At the optB88-vdW level, HfMoSn2S8 (space group C2/m) ((010) plane strained biaxially by +1.5%, remaining dimensions unchanged) shows a density of states within about 0.4 eV of the Fermi level of 0.469 states/eV per atom, an energy relative to the unstrained cell of 3.196 meV/atom and a mean in-plane stress, positive in tension of 1.442 GPa.
According to PBEsol, BaSrRu4P4 (space group Cmmm) has a density of states within about 0.4 eV of the Fermi level of 0.355 states/eV per atom, a shear modulus (Hill average) of 56.32 GPa, a Young's modulus (Hill average) of 141.8 GPa, a highest zone-centre vibration of the computed cell of 405.1 cm⁻¹, an energy of mixing from BaRu2P2 and SrRu2P2 in the I4/mmm structure of 10.94 meV/atom and a Poisson's ratio (Hill average) of 0.259.
At the LDA level, MgCd3Zr4Zn4 (space group I4mm) shows a density of states within about 0.4 eV of the Fermi level of 0.549 states/eV per atom.
According to r²SCAN, Zr2Ti4CuAgN2 (space group I4/mmm) has a density of states within about 0.4 eV of the Fermi level of 0.720 states/eV per atom and a highest zone-centre vibration of the computed cell of 640.9 cm⁻¹.
According to optPBE-vdW, Zn2HgGe3As6 (space group C2) has a density of states within about 0.4 eV of the Fermi level of 0.188 states/eV per atom.
At the LDA level, Ni2CuAl (space group Fmmm) shows a density of states within about 0.4 eV of the Fermi level of 0.385 states/eV per atom.
At the optPBE-vdW level, Ir5Ni (space group P4/mmm) shows a density of states within about 0.4 eV of the Fermi level of 1.190 states/eV per atom.
According to SCAN+rVV10, L12 VNi3 has a density of states within about 0.4 eV of the Fermi level of 0.916 states/eV per atom, a spin polarisation near the Fermi level of 75.46 % and a largest spin moment on one atom of 1.084 μB.